Computed values

monoclinic hafnia, Sc-N pair (Sc_Hf–N_O), charge -1, spin 1/2, on the O site with 4 Hf at a mean 2.20 Å, about C1 symmetry, nucleus: Hf with 6 O at 2.08 to 2.24 Å and 1 N at 2.19 Å, 2.19 Å from the atom with the most spin; r2SCAN on HSE06 geometries (remark: this charge is never the stable one; the isotropic part lacks core polarization); ¹⁷⁷Hf isotropic hyperfine parameter a_iso: -21.0 MHz; ¹⁷⁷Hf anisotropic hyperfine parameter b (A∥ = a + 2b): -0.97 MHz